We ran RPBE at r²SCAN's lattice on N_O-V_O in HfO2 (hafnium oxide) (No. 29) (defect charge +3, O site with CN = 3, C1 point symmetry) and found that its N–O bond length at the defect is 1.530 Å. We ran HSE06 ΔSCF on r²SCAN geometries on B_Si-F_O in zircon-type HfSiO4 (charge 0, atom: F with 2 Hf at 2.08 to 2.21 Å, 1 B at 2.25 Å and 2 O at 2.39 to 2.45 Å, part of the defect) (remark: such values missed their lab check, which had only other elements) and found that its F 1s core-level shift with respect to F_O in the +1 charge state is -3.06 eV. When the etch reaction MnCl2(s) + CH3SH(g) → MnCl(SCH3)(g) + HCl(g) of MnCl2(s) (R-3m) is calculated with r²SCAN+rVV10, the overall reaction energy per removed atom is 3.02 eV. When W_Hf-H_i in ordered Hf0.5Zr0.5O2 (No. 7) (μ_tot(q = 0) = 1 μB, μ_tot(q = -1) = 2 μB, q = 0 in a metastable atomic configuration) is calculated with HISS (remark: the host also self-traps holes; such values missed their lab check), the 0 K emission peak width (FWHM) for capture of a VBM hole by the -1 charge state is 0.55 eV. When the reaction Rh(cod)(Cp)* → Rh(cod)* + (Cp)* on Rh(211) precovered with 1.1 (Cp) per nm² (1.78 nm² cell, cod: 1,5-cyclooctadiene) is calculated with harmonic transition-state theory on r²SCAN+rVV10//rev-vdW-DF2 (remark: the same calculation in rev-vdW-DF2 missed its lab check on clean surfaces' barriers; an adsorbate's ring lies on the surface, and has nearly left its metal; the slab's lower magnetic state isn't used; may be too fast, as any rise to the separated fragments isn't counted), the log10 of the forward rate coefficient in s⁻¹ at 200 °C is 9.7, the log10 of the forward rate coefficient in s⁻¹ at 300 °C is 10.4 and the log10 of the forward rate coefficient in s⁻¹ at 400 °C is 10.8. When the reaction Ge-S + NH3 → Ge-NH2 + H-S of one molecule with one Ge-S bond in a-GeS2 (at one Ge–S–Ge linkage of 89°, 2.42 Å breaking bond selected for a low-energy final state, target Ge bonded to 2 S, leaving S to 2 Ge) is calculated with rev-vdW-DF2 on r²SCAN+rVV10 geometries (remark: the same calculation in r2SCAN+rVV10 missed its lab check on reaction energies; a learned potential made the glass; other bonds change too; includes a lasting rearrangement of the glass; the search may have missed a lower form), the ΔE_rxn (vs. free molecule + empty glass, negative = favourable) is 0.04 eV. We ran r²SCAN+rVV10//rev-vdW-DF2 on O loss from adsorbed HCOOH to give CHOH* and O* on Ru(10-15) after preadsorption of 1.8 C5H5 per nm² (slab area 1.69 × 10⁻¹⁴ cm² per cell) (remark: the same calculation in rev-vdW-DF2 missed its lab check on clean surfaces' barriers) and found that its activation barrier relative to the adsorbed reactant is 0.83 eV and its activation energy of the reverse reaction from the separately adsorbed products is 1.75 eV. We ran r²SCAN on HSE06 geometries on the Ru_Zr defect in baddeleyite (ZrO2) (charge -1, spin 1/2, about C1 symmetry, nucleus: Zr with 7 O at 2.05 to 2.29 Å, 3.33 Å from the atom with the most spin) (remark: not checked against measurements) and found that its quadrupole interaction constant eQV_zz/h for zirconium-91 is -26.2 MHz. When the aqueous reaction HOCl + Ge(SiH3)4 → HCl + Ge(SiH3)3(OSiH3) (undissociated molecules at 1 mol/L in pure water, no explicit solvent) is calculated with LC-ωPBE-D3(BJ)/SMD//B3LYP-D4 (remark: checked against only a few measurements), the G(products) − G(reactants) at 25 °C is -310.5 kJ mol⁻¹. We ran r²SCAN molecular dynamics on a lattice N atom given an initial recoil energy in Si2N2O (sinoite phase, lattice parameters c < b < a, knock-on atom bound to 3 Si, supercell of 200 atoms at 0 K, launched in the [-0.36 -1 0.1] direction, 69° from head-on toward a bonded neighbour, O atom 4.1 Å ahead and 0.2 Å off the launch line) (remark: this method missed its lab check in oxides; from the kinematics of one head-on collision with a free atom) and found that its threshold Xe ion energy for any lasting displacement damage is 47.1 eV and its knock-on threshold Eth (incident electron energy, any stable defect) is 95.7 keV. When Cu on B's site in zinc-blende BP (F-43m) (charge -2) is calculated with r²SCAN + T-matrix (remark: not checked against measurements), the first (lowest) phonon-scattering resonance frequency, from phase shifts, whether sharp or broad is 4.8 THz. We ran optB88-vdW//rev-vdW-DF2 on the surface reaction Zn(Me-amd)(C2H5)* ⟶ Zn(Me-amd)* + C2H5* on a Co(0001) slab (Me-amd: N,N'-dimethylacetamidinate) (remark: the same calculation in rev-vdW-DF2 missed its lab check; an earlier saddle may be higher; a reactant or product has no intact minimum) and found that its energy of the activated complex relative to the reactant in the gas phase is -1.35 eV. When C on S's site in free-standing monolayer MoS2 (2H) under 2% biaxial compression is calculated with rev-vdW-DF2 (remark: not checked against measurements), the formation energy when neutral (from graphite and α-S) is 3.73 eV. We ran rev-vdW-DF2 on the reaction ZrI4* + SiI3* → ZrI3* + SiI4* on Si-terminated ZrSi2(021) (axes c < a < b) (remark: this method missed its lab check; a lower path, on which other bonds change too, may exist; the barrier may be far too high, as the top wasn't joined to the reactant; no saddle, as the path falls straight to the products; further bonds break past the saddle) and found that its forward barrier on the proposed reaction coordinate, measured from the reactants adsorbed apart from each other is 0.46 eV. When a Mo atom (bonded to 6 C, and to 4 Mo of the surface) of intact adsorbed Mo(C6H6)2 on bare Mo(110) surface (at a coverage of 0.89/nm²) is calculated with PBEsol ΔSCF on r²SCAN+rVV10 geometries (remark: its lab check passed, but had no case like this; partly dissociated, with a bond stretched by over 18%; less sure for a transition metal in a compound), the BE(Mo 3d5/2) relative to the Fermi edge with single-line experimental calibration is 227.52 eV and the binding energy offset of the molybdenum 3d5/2 photoemission peak from the substrate's own peak is -0.38 eV. We ran ωB97M-V/C-PCM//B3LYP-D4 on the process HCl + TiF3(NH2) → NH3 + TiF3Cl in the aqueous phase (purely implicit solvation in pure water, undissociated molecules at 1 M) (remark: checked against only a few measurements) and found that its G(products) − G(reactants) at 25 °C is -48.8 kJ mol⁻¹. We ran harmonic transition-state theory on r²SCAN+rVV10//rev-vdW-DF2 on the reaction CH2CHCHCH2* → CH2CHCHCH* + H* on Si-terminated hexagonal MoSi2(10-11) (remark: the same calculation in rev-vdW-DF2 missed its lab check on barriers) and found that its log10 of the forward rate coefficient in s⁻¹ at 200 °C is 8.1, its log10 of the forward rate coefficient in s⁻¹ at 300 °C is 8.8, its log10 of the forward rate coefficient in s⁻¹ at 400 °C is 9.3, its log10 of the site-normalized backward rate constant in s⁻¹ at unit coverages, 300 °C is 6.0 and its log10 of the reactive sticking coefficient at 300 °C is 0.0. When hydrogen interstitial (H_i) in a-In-Mg-Zn-O with In:Mg:Zn = 3:1:2 (site average) is calculated with DFT-r2SCAN (remark: a learned potential made the glass; not checked against measurements; some of its traps are shallow in r2SCAN, and may ionise in a larger cell), the energy of a hydroxyl with two nearby trapped electrons relative to the hydride in charge state -1 is -0.48 eV. We ran LAK on r²SCAN geometries on an O atom (of a hydroxyl; neighbours Ga at 1.83 Å (which has 4 O), Ga at 2.04 Å (5 O); H at 0.968 Å; 0.97 Å from the defect) at an O vacancy holding two H (charge +2; as one H on metal and a hydroxyl; the missing O was bonded to 2 Ga and 1 Zn; nearest metals Ga at 1.7 Å, Ga at 1.9 Å, Zn at 2.3 Å, Zn at 2.7 Å and Ga at 3.4 Å) in amorphous Ga-Zn-O with Ga:Zn = 1:1 (remark: such values missed their lab check; a learned potential made the glass) and found that its oxygen-17 quadrupolar coupling C_Q is 7.26 MHz and its asymmetry parameter η of the electric field gradient tensor is 0.89. When an N atom (bonded to 1 Al at 1.86 Å and 3 Ta at 2.11 to 2.34 Å; bonded to the added Al; in the electrode's outer plane) at Al on Ta's site (0.3 Å outside the electrode's outer plane) in a stack of TaN(001)/m-HfO2(001)/TaN(001) stack is calculated with LAK ΔSCF on r²SCAN geometries (remark: atoms' shifts narrowly missed their lab check; one small model of the interface; the stack has a lower, rebuilt form; includes a wider rearrangement of the stack), the N 1s XPS peak position in binding energy (EF = 0, calibrated to one measured peak) is 396.58 eV and the EB(N 1s) − mean EB(N 1s, defect-free electrode interior) is -1.06 eV. When an adlayer of acac on Al/Cu-terminated θ-CuAl2(101) (1.88 nm² cell, acac: acetylacetonate) is calculated with rev-vdW-DF2 (remark: not checked against measurements; at best metastable in rev-vdW-DF2; lies above a mixture of thinner and denser layers in rev-vdW-DF2), the ΔEf per adsorbate at θ = 2.7 nm⁻² (ref. CH4(g), H2O(g), H2(g)) is 3.63 eV. We ran r²SCAN+rVV10 on a 4-atom Al cluster on β-Si3N4(10-10) with 4.5 NH2 and 4.5 NH per nm² (putative global minimum, unreacted with the surface) (remark: this method missed its lab check; may include a change of the surface itself; an atom lies within the surface) and found that its energy required to detach a single atom from the cluster onto the bare surface as an isolated adatom is 1.65 eV. We ran r²SCAN ΔSCF on C_Al-La_Al in alpha-Al2O3 (No. 167) (charge +1, atom: C with 3 O at 1.29 to 1.30 Å and 1 La at 3.26 Å, part of the defect) (remark: such values missed their lab check) and found that its initial-state component of the C 1s XPS chemical shift, referenced to carbon substituting for aluminum in the +1 charge state is -0.02 eV. When the Sb_N defect in wurtzite AlN (net spin moment: 3 μB for charge +3, 2 μB for charge +2) is calculated with DD-r²SCAN (remark: the spin is unsure; such values missed their lab check), the vertical emission energy for radiative electron capture at charge state +3 is 4.60 eV, the vertical absorption energy for exciting an electron from the defect at charge +2 to the conduction band is 6.01 eV, the vertical emission energy for radiative hole capture at charge state +2 is 0.64 eV and the vertical photoionization energy for hole emission from charge state +3 is 2.05 eV.